DFT results

[r2SCAN+rVV10] colquiriite lithium calcium hexafluoroaluminate, (10-10) facet: electron affinity at the semilocal level = 0.86 eV, semilocal ionization energy = 9.66 eV
[r2SCAN+rVV10] keatite (SiO2) (space group P43212), (101) surface: electron affinity at the semilocal level = 2.27 eV, semilocal ionization energy = 8.54 eV; vs experimental value: SiO2 (amorphous): electron affinity 0.9 eV (298 K), ionisation energy 9.4 eV
[r2SCAN+rVV10] Sc2Te5O13 (space group P-1, #2), (001) facet: electron affinity at the semilocal level = 2.14 eV, semilocal ionization energy = 5.41 eV
[r2SCAN+rVV10] chalcopyrite zinc silicon diarsenide, (110) facet: electron affinity at the semilocal level = 3.84 eV, semilocal ionization energy = 5.20 eV
[r2SCAN+rVV10] PdZrF6 (space group R-3, #148), (01-12) facet: electron affinity at the semilocal level = 5.80 eV, semilocal ionization energy = 8.33 eV
[r2SCAN+rVV10] SrAs2O6 (space group P-31m, #162), (10-11) facet: electron affinity at the semilocal level = 3.56 eV, semilocal ionization energy = 7.99 eV
[r2SCAN+rVV10] CdC4N2H14Br4 (space group P2_1/c, #14), (001) facet: electron affinity at the semilocal level = 3.43 eV, semilocal ionization energy = 6.78 eV
[r2SCAN+rVV10] K2ZnTe2 (space group Ibam), (010) surface: electron affinity at the semilocal level = 1.75 eV, semilocal ionization energy = 4.05 eV
[r2SCAN+rVV10] wurtsalt ZnZrN2, (11-20) facet (remark: a learned potential puts a cut that couldn't be used 0.16 J/m² lower): electron affinity at the semilocal level = 1.86 eV, semilocal ionization energy = 4.33 eV
[r2SCAN+rVV10] AlPO4 (aluminum orthophosphate) (space group I-4, #82), (112) facet (remark: edges about 1.4 eV deeper on a face of like energy): electron affinity at the semilocal level = 2.64 eV, semilocal ionization energy = 9.14 eV
[r2SCAN+rVV10] chalcopyrite BeSiAs2 (space group I-42d), (110) surface: electron affinity at the semilocal level = 4.09 eV, semilocal ionization energy = 5.37 eV
[r2SCAN+rVV10] olivine-type cadmium orthogermanate, (100) facet: electron affinity at the semilocal level = 4.51 eV, semilocal ionization energy = 6.22 eV
[DFT-r2SCAN] Mg3MoO6 (space group R3, #146), (11-20) facet: electron affinity at the semilocal level = 4.90 eV, semilocal ionization energy = 7.71 eV
[r2SCAN+rVV10] Ag2GeSeS2 (space group Cmc2_1, #36), (100) facet: electron affinity at the semilocal level = 4.67 eV, semilocal ionization energy = 5.57 eV
[r2SCAN+rVV10] Bi6WO12 (space group R-3, #148), (11-20) facet: electron affinity at the semilocal level = 2.11 eV, semilocal ionization energy = 4.73 eV
[r2SCAN+rVV10] InAl2N3 (space group Cmc21), (100) surface: electron affinity at the semilocal level = 3.14 eV, semilocal ionization energy = 5.89 eV
[DFT-r2SCAN] Ge(SeO3)2 (space group P2_1/c, #14), (011) facet: electron affinity at the semilocal level = 3.27 eV, semilocal ionization energy = 7.96 eV
[DFT-r2SCAN] orthorhombic lanthanum lutetium oxide, (100) facet: electron affinity at the semilocal level = 0.88 eV, semilocal ionization energy = 5.62 eV
[r2SCAN+rVV10] Cd(C4H4N2)(SCN)2 (space group P2_1/m, #11), (001) facet: electron affinity at the semilocal level = 2.93 eV, semilocal ionization energy = 5.70 eV
[r2SCAN+rVV10] CdI (space group P-3m1, #164), (0001) facet: electron affinity at the semilocal level = 3.74 eV, semilocal ionization energy = 5.76 eV
[r2SCAN+rVV10] ZnInPS (space group R3m, #160), (11-20) facet: electron affinity at the semilocal level = 4.13 eV, semilocal ionization energy = 5.39 eV